First-principles data

wurtzite aluminum nitride in P6₃mc, No. 186, vacancy on the nitrogen sublattice complexed with a carbon dopant on a nitrogen site, charge +1, spin 1/2, about Cs symmetry, nucleus: Al with 2 N at 1.84 Å and 1 C at 1.85 Å, 3.47 Å from the atom with the most spin by r2SCAN on HSE06 geometries -> ²⁷Al quadrupolar coupling constant 26.9 MHz, net unpaired spin inside the atomic Voronoi polyhedron 0.047 electrons
cubic indium arsenide in F4̄3m, No. 216, shear displacement of 1/2[11̄0] across the (111) slip plane, in the shuffle set, under 3% tensile strain along the plane's normal, counting the work against that constant stress by PBEsol on r2SCAN geometries (remark: not checked against measurements) -> unstable stacking fault energy γ_usf with in-plane relaxation also allowed 708 mJ/m²
pair of neutral O and Bi atoms in vacuum, lowest electronic state found, head-on collision, by centre-of-mass energy by scalar-relativistic CCSD(T) (remark: not checked against measurements) -> distance of closest approach at 300 eV 0.732 Å, distance of closest approach at 1000 eV 0.511 Å
self-trapped holes (a peroxide at charge +2) in amorphous Ga2O3, on atoms within a few Å of an O site at the top of the valence band, originally bonded to Ga at 1.80 Å, Ga at 1.87 Å, Ga at 2.13 Å, Fermi level at the conduction band minimum, against the perfect film by DD-PBE0 (remark: a learned potential made the glass; not checked against measurements, and a related check on crystals missed; a single hole may be bound too weakly; one site in one model) -> defect formation energy, q = +1 3.85 eV
amorphous In-Ga-Zn oxide (In:Ga:Zn = 2:1:1), O atom (neighbours Zn at 1.99 Å (which has 4 O), In at 2.06 Å (5 O), In at 2.18 Å (6 O); 2.84 Å from the defect) at an O vacancy holding one H (charge -1; as H on metal; the missing O was bonded to 2 In and 2 Zn; nearest metals Zn at 1.5 Å, In at 2.1 Å, In at 2.2 Å, Zn at 2.4 Å and In at 3.4 Å) by DFT-r2SCAN (remark: such values missed their lab check; a learned potential made the glass; it may ionize in a larger cell; metals trap two of the electrons, and in HSE06 such forms are almost never as stable as charge +1; the sign means little, as η is near 1) -> C_Q (e²qQ/h) of ¹⁷O -5.37 MHz, quadrupole asymmetry parameter η 0.98
amorphous-phase InGaZnO₄, O atom (bonded to 2 In, 1 Ga and 1 Zn; 3.52 Å from the defect) at an O vacancy holding two H (charge +2; as one H on metal and a hydroxyl; the missing O was bonded to 2 Ga and 1 Zn; nearest metals Ga at 2.0 Å, Zn at 2.1 Å, Ga at 2.5 Å, Ga at 3.1 Å and In at 3.4 Å) by DFT-r2SCAN (remark: not checked against measurements; a learned potential made the glass; without the cell's charged background, about 0.2 eV higher per unit of positive charge; with the core hole its sign may differ) -> initial-state contribution to the O 1s binding energy shift from the average over O atoms in the defect-free film -0.16 eV, initial-state chemical shift of the O 1s XPS binding energy from the same atom's defect-free value 0.17 eV
the gas-phase dissociative electron attachment e⁻ + Ir(PF3) → Ir⁻ + PF3 by r2SCAN-D4//ωB97X-D3(BJ) (remark: not checked against measurements) -> thermochemical onset at 0 K 1.24 eV
2H-WS2 in P63/mmc, interstitial N by DD-RSH-CAM (remark: a lower state may be missing; this method missed its lab check on levels) -> zero-phonon line energy E_ZPL for capture of an electron by the defect with charge 0 0.93 eV, Franck-Condon shift dFC for capture of an electron by a center of charge 0 0.14 eV, avg. phonon energy (e⁻ capture at q = 0) 43 meV, lower bound on the Huang–Rhys factor S for electron capture in charge state 0 3.2, classical energy barrier to non-radiative electron capture by the defect in charge state 0 1.14 eV, emission maximum assuming radiative electron capture by a center of charge 0 0.79 eV
a bilayer of MoSSe (Se-Mo-S from the bottom) on MoSe2 in AbA CbC stacking, sites lettered from the bottom, anions in capitals, strained to a common lattice by optB86b-vdW (remark: not checked against measurements) -> electrostatic potential jump from the vacuum below to the vacuum above -735.8 mV, interlayer shear mode frequency in the rigid-layer approximation 12.0 1/cm, rigid-layer breathing mode frequency 27.9 1/cm
bare (111)-oriented iridium surface, C atom (bonded to 2 H and 2 C) of intact adsorbed EtCOOH, coverage 0.98 per nm² by RPBE ΔSCF on r2SCAN+rVV10 geometries (remark: not checked against measurements; the hole is probably overscreened in this small cell; a charge-transfer final state, so the main line may lie higher) -> core-level C 1s binding-energy shift (relative to C bonded to 2 H and 2 C in gaseous EtCOOH, after adding the adsorbate-free surface's work function) -0.29 eV
amorphous organosilicate dielectric (SiCOH) averaging 0.67 methyl groups per silicon atom (simulated as Si₂₇C₁₈O₄₅H₅₄), reaction Si-O + CH3OH → Si-OCH3 + H-O of one molecule with one Si-O bond, at one 1.62 Å bond picked as typical, with the attacked Si bonded to 3 O and 1 C, and the leaving O to 2 Si at an angle of 150° to the bond, in the product by r2SCAN+rVV10 (remark: the glass is a bond-switching model) -> atoms-in-molecules (AIM) charge on the Si undergoing attack 3.14 e, Bader charge on the leaving O atom -1.47 e, AIM charge on the oxygen atom from the reactant molecule -1.38 e, q_Bader(transferred H) 0.66 e
Al-terminated θ-CuAl2(001) with 8.3 O atoms per nm², deposited at random and annealed, mean of 2 samples, 144 Å² surface cell by LAK + Boltzmann transport (remark: the same calculation in r2SCAN missed its lab check on pure metals) -> fraction of drift momentum lost in surface scattering, 1 - p (0 if specular) 0.713, one surface's contribution to (ρ − ρ0)d in a thick film 14.42 μΩ cm nm
bare Ru(0001), F atom (in C2H6FSi; bonded to Si, and to Ru of the surface) of reacted SiMe3F (split into C2H6FSi (on Ru) and CH3 (on Ru)), coverage 0.99 per nm² by RPBE ΔSCF on r2SCAN+rVV10 geometries (remark: not checked against measurements; other products may be lower) -> core-level F 1s binding-energy shift (relative to F bonded to Si in gaseous SiMe3F, after adding the adsorbate-free surface's work function) -1.77 eV
the gas-phase reaction B(SiMe3)3 → B(SiMe3)2 + SiMe3 by CCSD(T)//PBE0-D3(BJ) (remark: not checked against measurements) -> BDE_298 347.6 kJ mol⁻¹
SiCl₃CH₂CHCH₂_ads → SiCl₂CH₂CHCH₂_ads + Cl_ads on silicon-terminated NiSi₂(111) by r2SCAN+rVV10//rev-vdW-DF2 (remark: the same calculation in rev-vdW-DF2 missed its lab check) -> forward activation barrier from the adsorbed reactant 1.08 eV, saddle-point energy with respect to the gaseous reactant -0.24 eV
alpha-alumina in R3̄c, No. 167, phosphorus dopant on an oxygen site, net spin 0 μB at charge +1 and 1 μB at charge 0 by DD-r2SCAN + one-dimensional multiphonon theory with HSE06 coupling (remark: a lower electronic state was found; one vibration describes it poorly; other routes probably dominate; such values missed their lab check badly, and real capture can be far faster) -> electron trapping cross-section at 300 K, direct multiphonon mechanism, trap charge +1 before capture 9.5e-20 cm²
hydrogenated amorphous silicon carbonitride (a-SiCN:H, 39 at.% H, Si₃₆N₂₂C₂₈H₅₄ cell), reaction Si-H + H2O → Si-OH + H2 of one molecule with one Si-H bond, at one 1.5 Å bond picked for a low transition state, with the attacked Si bonded to 1 H, 1 N and 2 C, and the leaving H to 1 Si, at the transition state by r2SCAN+rVV10 (remark: the glass is a bond-switching model) -> imaginary vibrational frequency with the remaining glass atoms frozen 1108 1/cm, Si(attacked)–H(leaving) distance 1.81 Å, Si(attacked)–O(molecule) distance 1.92 Å, distance between the O of the molecule and the transferred H 1.16 Å, H–H distance between the leaving and transferred atoms 1.07 Å
one N atom replacing one O atom in amorphous In-Ga oxide (In:Ga atomic ratio 3:1), at an O site originally bonded to Ga at 1.82 Å, In at 2.23 Å, In at 2.24 Å by HISS (remark: a learned potential made the glass; not checked against measurements, and a related check on crystals missed; one site in one model) -> ΔE_rxn of O vacancy filling (½N₂ reference, charge 0 → -1, EF = EC, negative when favored) 0.10 eV, ΔE_rxn of O vacancy filling (½N₂ reference, charge +2 → -1, EF = EC, negative when favored) -0.84 eV
reaction of [Mg(H₂O)₆]²⁺ with HO₂⁻ in water to give [Mg(HO₂)(H₂O)₅]⁺ and H₂O, ligand, in any protonation state: peroxide by PBE0-D3(BJ)/SMD//B3LYP-D4 with 12 explicit outer waters (remark: the same calculation in ωB97M-V/SMD missed its lab check; the method's mean absolute error on like measurements is 2.2 log units) -> base-10 logarithm of the binding constant K at 25 °C 3.2
tetragonal hafnium oxide in P4₂/nmc, No. 137, carbon interstitial, with the pure elements as reservoirs by r2SCAN with HSE06 band edges (remark: a lower state may be missing; not checked against measurements) -> defect formation energy with EF halfway between the VBM and CBM 4.28 eV, preferred defect charge q with the electron chemical potential at mid-gap 4 e
pair of neutral Li and Na atoms in vacuum, lowest electronic state found, head-on collision, by centre-of-mass energy by scalar-relativistic LDA (remark: not checked against measurements) -> distance of closest approach at 1000 eV 0.181 Å, distance of closest approach at 3000 eV 0.0927 Å
GaAs in F-43m, ordered alloy with P on 1 of 8 As sites, neutral Ga8As7P cell of symmetry F-43m, in tension along [111], other stresses relaxed by HSE06 on r2SCAN geometries (remark: not checked against measurements; a rough estimate, from a coarse k-mesh; earlier instabilities weren't tested) -> estimated ideal tensile strength σ_ideal at the r2SCAN peak-stress strain 13.3 GPa
O-covered Al(110) at a coverage of 13.3 O atoms/nm², starting from the clean surface, 0.90 nm² cell by r2SCAN+rVV10 (remark: a rebuilt layer, which a real surface needn't reach) -> Bader charge averaged over added oxygen atoms that each bind 3 Al and sit over 0.6 Å below one or more of those -1.78 e, d_avg(O–Al) for introduced O bound to 3 Al (the highest of them more than 0.6 Å above that O) 1.804 Å
gaseous OsCl4, name: osmium tetrachloride by B2GP-PLYP-D3(BJ)//ωB97X-D3(BJ) (remark: a ground state's spin is unsure) -> singlet–quintet electronic energy gap, E(singlet) − E(quintet) -0.04 eV, E(triplet) − E(quintet) 0.20 eV
freestanding rutile-type TiO₂ (P42/mnm) nanosheet with (100) faces and a thickness of 6 cation layers, 2×2 cell, with 8 H2O taken up on each face per 54 Å² cell by r2SCAN+rVV10 (remark: this method missed its lab check) -> surface energy per unit area (mean of both faces, relative to the crystal and free H2O at 0 K) -1.06 J m-2, E_ads per H₂O on the clean slab (negative if exothermic) -0.940 eV
cubic ruthenium aluminide in Pm3̄m, No. 221, freestanding [110]-oriented nanowire, 1.52 nm in diameter,, 58 atoms per repeat, as Al29Ru29, 300 K, current along the wire by PBEsol on rescaled r2SCAN geometries (remark: not checked against measurements; functionals differ widely on its moments; the k-mesh may miscount a channel) -> ballistic conductance at E − EF = -0.2 eV 13.5 G₀, ballistic conductance at E − EF = -0.1 eV 13.6 G₀, ballistic conductance at E − EF = +0.1 eV 11.5 G₀, ballistic conductance at E − EF = +0.2 eV 12.5 G₀
silicon in Fd3̄m, No. 227, ordered alloy formed by replacing 1 out of every 16 Si atoms with Se, neutral Si15Se cell of symmetry F-43m, in tension along [111], other stresses relaxed by DFT-r2SCAN (remark: the structure may change to another form before the highest stress) -> elastic strain energy per atom under a tensile strain of 4.4% 9.3 meV atom⁻¹, elastic strain energy per atom under a tensile strain of 4.7% 11.3 meV atom⁻¹, elastic strain energy per atom under a tensile strain of 5% 13.6 meV atom⁻¹, elastic strain energy per atom under a tensile strain of 7.5% 37.0 meV atom⁻¹, elastic strain energy per atom under a tensile strain of 10% 69.8 meV atom⁻¹, elastic strain energy per atom under a tensile strain of 12.5% 110.3 meV atom⁻¹
Mg-doped m-HfO₂ (P21/c), 6.25 cat% Mg, with 3.12% compensating O vacancies, clamped to the polar phase's (111) plane at 0% biaxial strain, in its own lowest orientation, one quasi-random Hf30Mg2O62 cell by r2SCAN+rVV10 (remark: the monoclinic phase is strongly distorted) -> Bader charge of Mg (average) 1.77 e, Bader charge of Hf (average) 2.72 e, Bader charge of O (average) -1.38 e
bare (111)-oriented copper surface, surface Cu atom (bonded to 9 Cu, and to Al of the adsorbate; 0.1 Å above the adsorbate-free surface's top heavy atom; one of 2 alike) beside intact adsorbed AlBr3, coverage 1.14 per nm² by r2SCAN on r2SCAN+rVV10 geometries -> ground-state Bader charge of Cu -0.12 e, final-state Bader charge of Cu, including the core-hole charge 0.40 e
pristine TiN(100), reaction SiH2I2 → SiH2I* + I* at a full inhibitor layer of aniline (bound by aniline → C6H6N* + ½ H2; 4.5 per nm²), less one molecule per cell,, 1.78 nm² cell by optB88-vdW//r2SCAN+rVV10 (remark: not checked against measurements; an unconfirmed saddle) -> ΔETS (vs. separated reactants) -0.49 eV, Ea from the adsorbed state 0.41 eV
Cl-loss channel forming WF₃⁻ in DEA to gaseous WF₃Cl by ωB97M-V//ωB97X-D3(BJ) (remark: not checked against measurements; a ground state's spin is unsure) -> thermochemical onset at 0 K 2.64 eV
pair of neutral Se and Ru atoms in vacuum, lowest electronic state found, head-on collision, by centre-of-mass energy by scalar-relativistic Hartree-Fock (remark: not checked against measurements) -> distance of closest approach at 1 eV 1.911 Å, distance of closest approach at 3 eV 1.812 Å, distance of closest approach at 10 eV 1.615 Å, distance of closest approach at 30 eV 1.389 Å, distance of closest approach at 100 eV 1.124 Å, distance of closest approach at 300 eV 0.882 Å